First-principles data

At the DFT (PBEsol) level, Lu4SnC2As (P-6m2) shows a formation energy of -0.7 eV per atom.